r2SCAN predicts that Ba2Ag2In3 [C2/m] has a nearest neighbours (Ag–In) of 2.84 Å and a nearest neighbours (Ba–Ag) of 3.44 Å.

r2SCAN predicts that HoFe6Sn6 [Immm] has a resistivity times mean free path along worst axis of 48.4 ×10⁻¹⁶ Ω m².

r2SCAN+rVV10 predicts that BaAu2Bi2 [P21/m] has an interband ε2 (0.5 eV) of 38, an interband ε2 (0.75 eV) of 27, an interband ε2 (1 eV) of 20, an interband ε2 (1.25 eV) of 20, an interband ε2 (1.5 eV) of 23 and an interband ε2 (2 eV) of 16.

r2SCAN gives MgScNb2N4 [P2/m] an absorption of a small sphere in water (400 to 700 nm) of 29 μm²/μm³ and an absorption of a small sphere in water (700 to 1350 nm) of 6.0 μm²/μm³.

r2SCAN+rVV10 predicts that CsBiP2S6 [P21] has an elastic constant (C44) of 11.1 GPa, an elastic constant (C55) of 5.9 GPa, an elastic constant (C66) of 6.7 GPa, an elastic constant (C15) of -2.1 GPa, an elastic constant (C25) of 0.0 GPa and an elastic constant (C35) of 5.6 GPa.

r2SCAN+rVV10 predicts that K2LiSnCl5 [Cmc21] has an electrons per atom (filled shells, K 3p) of 6.0, a band centre from the valence band top (filled shells, K 3p) of -12.10 eV, an electrons per atom (filled shells, Sn 5s) of 1.9, a band centre from the valence band top (filled shells, Sn 5s) of -4.49 eV, an electrons per atom (filled shells, Sn 5p) of 1.4 and an electrons per atom (filled shells, Cl 3p) of 5.6.

HSE06 gives EuMgF4 [Cmcm] a theoretical band gap of 3.2 eV.

r2SCAN gives La7AsN5 [Cmcm] a volume of 21 Å³ per atom.

HSE06 gives CsLaMnS3 [Cmcm] a theoretical band gap of 3.1 eV.

r2SCAN predicts that β-NaGaO2 has an electron mass (along a) of 0.36 m_e, an electron mass (along c) of 0.38 m_e and an electron mass (along b) of 0.39 m_e.

r2SCAN+rVV10 gives NaBrO2·3H2O [P-1] a volume of 10 Å³ per atom.

r2SCAN gives BaThWN4 [P21/m] a distance to the next valence band of 0.08 eV.